Simulation summary

orthorhombic Cu1 Rh1 Zn6 (space group No. 25); DFT (r2SCAN); bulk modulus: 130 GPa
monoclinic Co2 La6 Ru1 (space group No. 12); DFT (r2SCAN); absorption of a small sphere in water (400 to 700 nm): 12 μm²/μm³; absorption of a small sphere in water (700 to 1350 nm): 4.5 μm²/μm³
triclinic Fe1 O8 P2 Zn2 (space group No. 2); r²SCAN+U; electron mass (at 9° from [1−10]): 0.42 m_e; electron mass (at 8° from [110]): 0.43 m_e; electron mass (at 2° from c): 0.47 m_e
RaSrAs6 (space group Cm); r²SCAN+rVV10; sunlight absorbed by an opaque piece: 64 %; daylight through a 10 nm film: 36 %; width of hyperbolic range: 0.00 eV; mean interband ε2 from 800 to 2500 nm: 3.7